TlSbF$_{6}$ in #12, (100) surface, film thickness 3.8 Å / HSE12s / electron affinity 3.47 eV